Calculated properties

## Sr3U4N9 in R3
r²SCAN shifted to the HSE06 gap results
long-wavelength refractive index: 3.10
high-frequency dielectric constant: 9.61
refractive index at 589 nm: 3.14
optical birefringence (λ → ∞): 0.062
birefringence Δn at 589 nm: 0.119
photon energy hν at the 1 per micron onset of direct absorption: 1.22 eV